orthorhombic ordered Mg₀.₅Hg₀.₅Te (Pmn2₁, no. 31) / PBEsol / volume per atom: 33.9 Å³/atom
CdGa4Bi4Te (R3m), -1.5% biaxial strain in the (11-20) plane / r2SCAN / frequency of the lowest Γ-point optical mode (negative values denote imaginary frequencies): 21.68 cm^-1
monoclinic MoPAs (C2/m, no. 12) / PBEsol+DMFT / largest lasting magnetic moment of any d shell in the paramagnetic regime: 0.081 μ_B / largest instantaneous d-electron local moment: 1.730 μ_B / m*/m_band: 1.085
CsAgPbF6 (P312) / PBEsol (remark: without LO-TO splitting) / top zone-centre optical mode: 463 cm^-1
tetragonal Sn₂PtEuSi (I4mm, no. 107) / PBEsol / total magnetic moment per atom: 1.37 μ_B/atom
TiTaNi2Al4 (Pmm2), -1% uniaxial strain along [001] / PBEsol / electronic DOS in a window of about ±0.2 eV centered on the Fermi energy: 0.736 states/eV per atom / strain energy Es: 0.900 meV per atom / tension-positive uniaxial stress: -1.840 GPa
cubic CdPd₇ (Fm3̄m, no. 225), -1.2% uniaxial deformation along [110] / PBEsol (remark: without LO-TO splitting) / top zone-centre optical mode: 234 cm^-1
rhombohedral Mo₃Fe₃Ge₂ (R32, no. 155) / HSE06 / theoretical band gap: 0.00 eV